r2SCAN gives Be₇Se₂I₁₀ [No. 21] a net magnetization of 0.00 Bohr magnetons per atom.
r2SCAN+U predicts that MnTcBr₆ [No. 149] has a net magnetization of 0.25 Bohr magnetons per atom.
r2SCAN+U gives Ba₂MnSbO₆ [No. 139] a net magnetization of 0.40 Bohr magnetons per atom.
r2SCAN predicts that CaYbAs [No. 139] has a net magnetization of 0.02 Bohr magnetons per atom.
r2SCAN+rVV10 gives Hf₂Zr₃Au₃B [No. 193] a net magnetization of 0.00 Bohr magnetons per atom.
PBE predicts that iron trisulfide (FeS₃) [No. 204] has a net magnetization of 0.00 Bohr magnetons per atom.
r2SCAN predicts that Cu11O6 [C2/m] (remark: the magnetic order is undecided) has a net magnetization of 0.00 Bohr magnetons per atom.
PBE predicts that HfMn₂ [No. 227] has a net magnetization of 0.49 Bohr magnetons per atom.
r2SCAN predicts that diantimony trioxide (Sb₂O₃) [No. 137] has a net magnetization of 0.00 Bohr magnetons per atom.
HSEsol gives MgInGaTe₄ [No. 156] a net magnetization of 0.00 Bohr magnetons per atom.
r2SCAN+rVV10 predicts that Pt₂ThO₄ [No. 88] has a net magnetization of 0.00 Bohr magnetons per atom.
PBE gives KLu₃Au₂O₆ [No. 166] a net magnetization of 0.00 Bohr magnetons per atom.